Calculated properties

| formula | symmetry | method | energy of mixing from TiCl4 and TiBr4 in the P2/c structure [meV/atom] |
|---|---|---|---|
| TiBr3Cl | P2, monoclinic | PET-MAD-S 1.6+D3(BJ) (machine-learned potential) | -2.280 |